DFT results

Calculations on substitutional S on Ni sites at the Σ11 (113)[1-10] symmetric tilt grain boundary of fluorite-type NiSi2 (0.72 nm² per solute atom) with r2SCAN (remark: not checked against measurements; the solute relaxes over 1 Å off that site) yield a segregation energy from a substitutional site in bulk NiSi2 (negative if bound) (most stable site) of -1.98 eV.
Calculations on Cl substituting for Ni at the metastable form of the coincidence interface of Si-terminated NiSi2(111) with N-terminated TiN(111) (most compressed Ni site substituted (one solute per 0.88 nm²), 7:12 commensurate cells, misorientation 10.9°, TiN strains -2.8% and -2.8%) with r2SCAN (remark: not checked against measurements; an idealized interface, with no sites tried inside the TiN; the clean interface may be only metastable; the solute relaxes over 1 Å off that site) yield a segregation energy from a substitutional site in bulk NiSi2 (negative if bound) of -3.16 eV.